| Crystal | Symmetry | System | Method | Remark | Result |
|---|---|---|---|---|---|
| normal spinel magnesium aluminum oxide | - | Fe-for-Al substitution, substitution level 1/16 | PBEsol+DMFT | - | maximum long-time d-shell magnetic moment in the paramagnetic phase 4.713 μB; max. d-shell μ_inst 4.739 μB |
| TaTi₅ | P6̄2m | (101̄0) surface, 17.4 Å slab | DFT-HSE06 | doubtful: it includes the strain energy of another functional's geometry | surface energy γ 1.96 J m-2 |